Task: estimate the PBE+D3(BJ) result for the (010) surface of Al3BP4 [Cm] (9.3 Å film) (remark: doubtful: it includes the strain energy of another functional's geometry).
Answer: surface energy γ 0.95 J/m2